Calculated properties

LAK gives Be3SbBi in Pmm2 (remark: doubtful: it includes the strain energy of another functional's geometry) a ΔH_f of 0.53 eV per atom.
PBEsol predicts that β-NaS ((11-20) in-plane biaxial strain of +3%) (remark: doubtful) has a static ε_r of 8.3.